| Compound | Space group | System | Theory | Result |
|---|---|---|---|---|
| CoNi₃Si₈ | Pm-3m, No. 221 | spin-orbit: if heavy | phonons alone in r2SCAN, at 300 K | phonon-limited resistivity at 300 K in r2SCAN, with any correction for spin-orbit coupling 7.87 μΩ cm; mean free path of electrons at 300 K in r2SCAN, with any correction for spin-orbit coupling 30.2 nm |
| OsIr₇Al₈ | Pm-3m, No. 221 | spin-orbit: if heavy | the Boltzmann equation for a metal (on r2SCAN's electron-phonon coupling, with PBEsol's spin-orbit correction) | phonon-limited resistivity at 300 K in r2SCAN, with any correction for spin-orbit coupling 2.30 μΩ cm; phonon-limited resistivity at 300 K along the best direction in r2SCAN, with any correction for spin-orbit coupling 2.30 μΩ cm; ratio of the highest to the lowest resistivity by direction in r2SCAN, with any correction for spin-orbit coupling 1.00; mean free path of electrons at 300 K in r2SCAN, with any correction for spin-orbit coupling 133.1 nm; Drude lifetime of the electrons at 300 K 113.1 fs; resistivity at 300 K of a square wire 8 nm wide in r2SCAN, with any correction for spin-orbit coupling 35.6 μΩ cm |
| Pt₃Zn₂Ga | P4/mmm, No. 123 | spin-orbit: if heavy | the Boltzmann equation for a metal (on r2SCAN's electron-phonon coupling, with PBEsol's spin-orbit correction) | phonon-limited resistivity at 300 K in r2SCAN, with any correction for spin-orbit coupling 6.86 μΩ cm; phonon-limited resistivity at 300 K along the best direction 5.67 μΩ cm; ratio of the highest to the lowest resistivity by direction 1.35; mean free path of electrons at 300 K in r2SCAN, with any correction for spin-orbit coupling 22.1 nm; Drude lifetime of the electrons at 300 K in r2SCAN, with any correction for spin-orbit coupling 15.7 fs; resistivity at 300 K of a square wire 8 nm wide in r2SCAN, with any correction for spin-orbit coupling 20.2 μΩ cm |
| Sc₇As₅Te₂ | R-3m, No. 166 | spin-orbit: if heavy | the Boltzmann equation for a metal (on r2SCAN's electron-phonon coupling, with PBEsol's spin-orbit correction) | phonon-limited resistivity at 300 K in r2SCAN, with any correction for spin-orbit coupling 21.78 μΩ cm; phonon-limited resistivity at 300 K along the best direction in r2SCAN, with any correction for spin-orbit coupling 14.69 μΩ cm; ratio of the highest to the lowest resistivity by direction in r2SCAN, with any correction for spin-orbit coupling 43.10; mean free path of electrons at 300 K in r2SCAN, with any correction for spin-orbit coupling 15.2 nm; Drude lifetime of the electrons at 300 K in r2SCAN, with any correction for spin-orbit coupling 30.5 fs; resistivity at 300 K of a square wire 8 nm wide in r2SCAN, with any correction for spin-orbit coupling 31.2 μΩ cm |
| Ra₂N | R-3m, No. 166 | spin-orbit: if heavy | the Boltzmann equation for a metal (on r2SCAN's electron-phonon coupling, with PBEsol's spin-orbit correction) | phonon-limited resistivity at 300 K in r2SCAN, with any correction for spin-orbit coupling 49.50 μΩ cm; phonon-limited resistivity at 300 K along the best direction 35.82 μΩ cm; ratio of the highest to the lowest resistivity by direction 5.85; mean free path of electrons at 300 K in r2SCAN, with any correction for spin-orbit coupling 13.4 nm; Drude lifetime of the electrons at 300 K in r2SCAN, with any correction for spin-orbit coupling 21.6 fs; resistivity at 300 K of a square wire 8 nm wide in r2SCAN, with any correction for spin-orbit coupling 66.7 μΩ cm |
| Ta₃Re | Immm, No. 71 | spin-orbit: if heavy | the Boltzmann equation for a metal (on r2SCAN's electron-phonon coupling, with PBEsol's spin-orbit correction) | phonon-limited resistivity at 300 K in r2SCAN, with any correction for spin-orbit coupling 10.85 μΩ cm; phonon-limited resistivity at 300 K along the best direction in r2SCAN, with any correction for spin-orbit coupling 9.08 μΩ cm; ratio of the highest to the lowest resistivity by direction in r2SCAN, with any correction for spin-orbit coupling 1.74; mean free path of electrons at 300 K in r2SCAN, with any correction for spin-orbit coupling 9.7 nm; Drude lifetime of the electrons at 300 K in r2SCAN, with any correction for spin-orbit coupling 12.9 fs; resistivity at 300 K of a square wire 8 nm wide in r2SCAN, with any correction for spin-orbit coupling 18.2 μΩ cm |
| ScMg₃Al₄B₁₆ | P6/mmm, No. 191 | spin-orbit: if heavy | phonons alone in r2SCAN, at 300 K | phonon-limited resistivity at 300 K in r2SCAN, with any correction for spin-orbit coupling 6.39 μΩ cm; mean free path of electrons at 300 K in r2SCAN, with any correction for spin-orbit coupling 40.6 nm |
| Li₅Cu₂Si₂ | P-3m1, No. 164 | spin-orbit: if heavy | phonons alone in r2SCAN, at 300 K | phonon-limited resistivity at 300 K in r2SCAN, with any correction for spin-orbit coupling 9.11 μΩ cm; mean free path of electrons at 300 K in r2SCAN, with any correction for spin-orbit coupling 23.9 nm |
| Pd₇Zn₈ | Immm, No. 71 | spin-orbit: if heavy | phonons alone in r2SCAN, at 300 K | phonon-limited resistivity at 300 K in r2SCAN, with any correction for spin-orbit coupling 5.92 μΩ cm; mean free path of electrons at 300 K in r2SCAN, with any correction for spin-orbit coupling 22.7 nm |
| indium monotelluride (InTe) | Fm-3m, No. 225 | spin-orbit: if heavy | the Boltzmann equation for a metal (on r2SCAN's electron-phonon coupling, with PBEsol's spin-orbit correction) | phonon-limited resistivity at 300 K in r2SCAN, with any correction for spin-orbit coupling 24.54 μΩ cm; phonon-limited resistivity at 300 K along the best direction in r2SCAN, with any correction for spin-orbit coupling 24.54 μΩ cm; ratio of the highest to the lowest resistivity by direction in r2SCAN, with any correction for spin-orbit coupling 1.00; mean free path of electrons at 300 K in r2SCAN, with any correction for spin-orbit coupling 5.2 nm; Drude lifetime of the electrons at 300 K in r2SCAN, with any correction for spin-orbit coupling 4.6 fs; resistivity at 300 K of a square wire 8 nm wide in r2SCAN, with any correction for spin-orbit coupling 34.8 μΩ cm |
| Mg₄Ta₃Au₅ | P4/mmm, No. 123 | spin-orbit: if heavy | the Boltzmann equation for a metal (on r2SCAN's electron-phonon coupling, with PBEsol's spin-orbit correction) | phonon-limited resistivity at 300 K in r2SCAN, with any correction for spin-orbit coupling 23.02 μΩ cm; phonon-limited resistivity at 300 K along the best direction 16.94 μΩ cm; ratio of the highest to the lowest resistivity by direction 4.82; mean free path of electrons at 300 K in r2SCAN, with any correction for spin-orbit coupling 6.5 nm; Drude lifetime of the electrons at 300 K in r2SCAN, with any correction for spin-orbit coupling 8.1 fs; resistivity at 300 K of a square wire 8 nm wide in r2SCAN, with any correction for spin-orbit coupling 25.3 μΩ cm |
| B2 LiAg | - | spin-orbit: if heavy | phonons alone in r2SCAN, at 300 K | phonon-limited resistivity at 300 K in r2SCAN, with any correction for spin-orbit coupling 7.64 μΩ cm; mean free path of electrons at 300 K in r2SCAN, with any correction for spin-orbit coupling 14.2 nm |
| dititanium oxide (Ti₂O) | Pbcn, No. 60 | spin-orbit: if heavy | phonons alone in r2SCAN, at 300 K | phonon-limited resistivity at 300 K in r2SCAN, with any correction for spin-orbit coupling 41.60 μΩ cm; mean free path of electrons at 300 K in r2SCAN, with any correction for spin-orbit coupling 6.6 nm |
| Lu₄Sb₃Se | Cmmm, No. 65 | spin-orbit: if heavy | the Boltzmann equation for a metal (on r2SCAN's electron-phonon coupling, with PBEsol's spin-orbit correction) | phonon-limited resistivity at 300 K in r2SCAN, with any correction for spin-orbit coupling 20.88 μΩ cm; phonon-limited resistivity at 300 K along the best direction in r2SCAN, with any correction for spin-orbit coupling 20.42 μΩ cm; ratio of the highest to the lowest resistivity by direction in r2SCAN, with any correction for spin-orbit coupling 1.04; mean free path of electrons at 300 K in r2SCAN, with any correction for spin-orbit coupling 13.1 nm; Drude lifetime of the electrons at 300 K 16.2 fs; resistivity at 300 K of a square wire 8 nm wide in r2SCAN, with any correction for spin-orbit coupling 38.3 μΩ cm |
| Ru₃PdIn₄ | Im-3m, No. 229 | spin-orbit: if heavy | phonons alone in r2SCAN, at 300 K | phonon-limited resistivity at 300 K in r2SCAN, with any correction for spin-orbit coupling 13.96 μΩ cm; mean free path of electrons at 300 K in r2SCAN, with any correction for spin-orbit coupling 14.3 nm |
| Pd₂MoO₄ | C2/c, No. 15 | spin-orbit: if heavy | phonons alone in r2SCAN, at 300 K | phonon-limited resistivity at 300 K in r2SCAN, with any correction for spin-orbit coupling 13.94 μΩ cm; mean free path of electrons at 300 K in r2SCAN, with any correction for spin-orbit coupling 20.4 nm |
| CsCl-type TiRu | - | spin-orbit: if heavy | phonons alone in r2SCAN, at 300 K | phonon-limited resistivity at 300 K in r2SCAN, with any correction for spin-orbit coupling 5.27 μΩ cm; mean free path of electrons at 300 K in r2SCAN, with any correction for spin-orbit coupling 37.4 nm |
| TiMo₇ | P4/mmm, No. 123 | spin-orbit: if heavy | phonons alone in r2SCAN, at 300 K | phonon-limited resistivity at 300 K in r2SCAN, with any correction for spin-orbit coupling 6.56 μΩ cm; mean free path of electrons at 300 K in r2SCAN, with any correction for spin-orbit coupling 14.8 nm |
| Rh3AlBi2 | P63/mcm | spin-orbit: if heavy | the Boltzmann equation for a metal (on r2SCAN's electron-phonon coupling, with PBEsol's spin-orbit correction) | phonon-limited resistivity at 300 K in r2SCAN, with any correction for spin-orbit coupling 34.71 μΩ cm; phonon-limited resistivity at 300 K along the best direction in r2SCAN, with any correction for spin-orbit coupling 15.24 μΩ cm; ratio of the highest to the lowest resistivity by direction in r2SCAN, with any correction for spin-orbit coupling 6.31; mean free path of electrons at 300 K in r2SCAN, with any correction for spin-orbit coupling 6.4 nm; Drude lifetime of the electrons at 300 K in r2SCAN, with any correction for spin-orbit coupling 10.3 fs; resistivity at 300 K of a square wire 8 nm wide in r2SCAN, with any correction for spin-orbit coupling 20.4 μΩ cm |
| Ta₂WRe | Cmmm, No. 65 | spin-orbit: if heavy | the Boltzmann equation for a metal (on r2SCAN's electron-phonon coupling, with PBEsol's spin-orbit correction) | phonon-limited resistivity at 300 K in r2SCAN, with any correction for spin-orbit coupling 7.08 μΩ cm; phonon-limited resistivity at 300 K along the best direction 6.72 μΩ cm; ratio of the highest to the lowest resistivity by direction 1.12; mean free path of electrons at 300 K in r2SCAN, with any correction for spin-orbit coupling 18.9 nm; Drude lifetime of the electrons at 300 K in r2SCAN, with any correction for spin-orbit coupling 20.1 fs; resistivity at 300 K of a square wire 8 nm wide in r2SCAN, with any correction for spin-orbit coupling 18.2 μΩ cm |
| LuZrPd₆ | Fm-3m, No. 225 | spin-orbit: if heavy | the Boltzmann equation for a metal (on r2SCAN's electron-phonon coupling, with PBEsol's spin-orbit correction) | phonon-limited resistivity at 300 K in r2SCAN, with any correction for spin-orbit coupling 5.28 μΩ cm; phonon-limited resistivity at 300 K along the best direction in r2SCAN, with any correction for spin-orbit coupling 5.28 μΩ cm; ratio of the highest to the lowest resistivity by direction in r2SCAN, with any correction for spin-orbit coupling 1.00; mean free path of electrons at 300 K in r2SCAN, with any correction for spin-orbit coupling 48.9 nm; Drude lifetime of the electrons at 300 K 55.3 fs; resistivity at 300 K of a square wire 8 nm wide in r2SCAN, with any correction for spin-orbit coupling 14.9 μΩ cm |
| ScTiN2 | R-3m | spin-orbit: if heavy | phonons alone in r2SCAN, at 300 K | phonon-limited resistivity at 300 K in r2SCAN, with any correction for spin-orbit coupling 15.26 μΩ cm; mean free path of electrons at 300 K in r2SCAN, with any correction for spin-orbit coupling 6.8 nm |
| TaMo₂ | I4/mmm, No. 139 | spin-orbit: if heavy | the Boltzmann equation for a metal (on r2SCAN's electron-phonon coupling, with PBEsol's spin-orbit correction) | phonon-limited resistivity at 300 K in r2SCAN, with any correction for spin-orbit coupling 4.42 μΩ cm; phonon-limited resistivity at 300 K along the best direction in r2SCAN, with any correction for spin-orbit coupling 4.04 μΩ cm; ratio of the highest to the lowest resistivity by direction in r2SCAN, with any correction for spin-orbit coupling 1.34; mean free path of electrons at 300 K 22.8 nm; Drude lifetime of the electrons at 300 K in r2SCAN, with any correction for spin-orbit coupling 24.3 fs; resistivity at 300 K of a square wire 8 nm wide in r2SCAN, with any correction for spin-orbit coupling 16.6 μΩ cm |
| Ac₂MgCd₃Al₄ | C222, No. 21 | spin-orbit: if heavy | the Boltzmann equation for a metal (on r2SCAN's electron-phonon coupling, with PBEsol's spin-orbit correction) | phonon-limited resistivity at 300 K in r2SCAN, with any correction for spin-orbit coupling 16.42 μΩ cm; phonon-limited resistivity at 300 K along the best direction in r2SCAN, with any correction for spin-orbit coupling 14.75 μΩ cm; ratio of the highest to the lowest resistivity by direction in r2SCAN, with any correction for spin-orbit coupling 1.32; mean free path of electrons at 300 K in r2SCAN, with any correction for spin-orbit coupling 14.9 nm; Drude lifetime of the electrons at 300 K in r2SCAN, with any correction for spin-orbit coupling 17.6 fs; resistivity at 300 K of a square wire 8 nm wide in r2SCAN, with any correction for spin-orbit coupling 34.3 μΩ cm |